DFT results

crystal & space group & case & theory & remark & result \\
\hline
Pb7S5Se2 & C2/m & Bi substituting for Pb (site 1 of 4), 1 in 21 & r2SCAN+rVV10+SOC & doubtful: it includes the strain energy of another functional's geometry & ΔE_sub 0.95 eV \\
Ni5Si & P-62m & Ag on the Ni site (Ag_Ni) (next to 9 Ni and 3 Si), site fraction 1/30 & HISS & - & DOS near EF (about ±0.4 eV) 0.600 states/eV per atom \\
Pt2NiAgAl6 & P3m1 & (11-20)-oriented surface, d_slab = 6.3 Å & SOGGA & doubtful: it includes the strain energy of another functional's geometry & surface energy 1.61 J m⁻² \\
hexagonal pentavanadium trisilicide & - & - & r2SCAN meta-GGA & - & DOS near EF (about ±0.4 eV) 0.698 states/eV per atom; electron spin polarization in an energy window around EF 8.56 %; highest spin magnetic moment among all atomic sites 0.772 μB \\
NbV3Ir4 & I4/mmm & - & PET-OMAD-S (machine-learned potential) & - & volume per atom 14.0 Å³ per atom \\
YNb2Fe2 & I4/mmm & neutral Fe vacancy (V_Fe), supercell size: 25 atoms & r2SCAN+rVV10 & doubtful & DOS near EF (about ±0.4 eV) 0.801 states/eV per atom; electron spin polarization in an energy window around EF -5.74 %; total magnetic moment per cell 1.399 μB; highest spin magnetic moment among all atomic sites 3.126 μB \\
NiFe & I41/amd & (001)-oriented surface, d_slab = 12.4 Å & DFT (PBEsol) & - & surface energy 2.65 J m⁻² \\
SrZn3Ga9 & P-1 & neutral Ga vacancy (next to 10 Ga, 1 Sr and 3 Zn), 26-atom cell & DFT (PBEsol) & - & DOS near EF (about ±0.4 eV) 0.359 states/eV per atom \\
Hf2CuGe2 & C2/m & (010)-oriented surface, d_slab = 5.7 Å & HSE06 hybrid DFT & doubtful: it includes the strain energy of another functional's geometry & surface energy 2.08 J m⁻² \\
AgIn5 & P4/mmm & (110)-oriented surface, d_slab = 4.6 Å & SevenNet-l3i5 (machine-learned potential) & - & surface energy 0.37 J m⁻² \\
Mg4AgAu5InHg & P2/m & - & GAM & - & DOS near EF (about ±0.4 eV) 0.267 states/eV per atom; formation energy referenced to the P2/m phases of Mg4Ag6InHg and Mg4Au6InHg -7.174 meV/atom \\
CdZn3S2Te2 & Cm & Ag on the Zn site (Ag_Zn) (site 6 of 6), site fraction 1/12 & r2SCAN+D3(BJ)-ATM & - & ΔE_sub 1.08 eV \\
Ti5NbC3 & C2/m & Ag on the Ti site (Ag_Ti) (site 2 of 4), site fraction 1/20 & r2SCAN meta-GGA & - & cell parameter a 9.551 angstrom; b-axis length 7.102 angstrom; lattice parameter c 7.850 angstrom; avg. dopant–NN distance (3 neighbors) 2.252 angstrom; ΔV_atom/V_atom 0.357 % \\
Rb2GeClIBr2 & Immm & - & HSE06 hybrid DFT & - & direction-averaged hole mass mh (harmonic mean) 0.150 m0 \\
gamma-H4NBr & - & two-dimensional (2D) nanosheet, 2 ML & r2SCAN meta-GGA & - & theoretical direct band gap 5.229 eV \\
Ti3NbRu4 & P4/mmm & (110)-oriented surface, d_slab = 8.7 Å & r2SCAN+rVV10 & - & DOS near EF (about ±0.2 eV) 0.636 states/eV per atom \\